First-principles data

At the DFT (PBE) level, O6 Se2 Sn1 (P2_1/c, monoclinic) (remark: doubtful: it includes the strain energy of another functional's geometry) shows a formation energy of -0.99 eV per atom. At the PBE+D3 level, a Sn dopant on a Ga site in Ga1 N1 (1 of 18 replaced) shows a theoretical widest gap near the Fermi level of 1.645 eV and a theoretical gap between filled and empty levels of 0.000 eV. In the lab, undoped Ga1 N1 (2H, P63mc) shows a band gap of 3.39 eV (300 K). According to DFT (PBEsol), a neutral missing Y atom (site 1 of 2) in ordered YTa0.5Nb0.5O4 (C2, monoclinic) (supercell of 24 atoms) (remark: doubtful) has a net spin moment of the cell of 3 μB and a largest spin moment on one atom of 0.524 μB. At the r2SCAN meta-GGA level, neutral Fe on the Hf site in C15 HfFe2 (Fd-3m, cubic) (supercell of 24 atoms) shows a density of states within about 0.4 eV of the Fermi level of 0.465 states/eV per atom, a spin polarisation near the Fermi level of -4.84 %, a net spin moment of the cell of 33.71 μB and a largest spin moment on one atom of 3.127 μB.